Sc2CoCu [P4/mmm] by r²SCAN → mean spins by Hirshfeld partitioning (Co) 1.29 μB
Sc3Mn3Al7Si5 [No. 194] by r²SCAN (remark: The state that began with all its spins parallel has moments of quite other sizes, and lies 6.0 meV per spin above this order in r2SCAN, which is far less than in the model. So its spins don't follow the model, and none of these values can be relied on) → mean spins by Hirshfeld partitioning (Mn) 0.60 μB
VRh2Pt3 [No. 70] by r²SCAN → mean spins by Hirshfeld partitioning (V) 1.17 μB
YHfCo2Zn [No. 44] by r²SCAN → mean spins by Hirshfeld partitioning (Co) 0.84 μB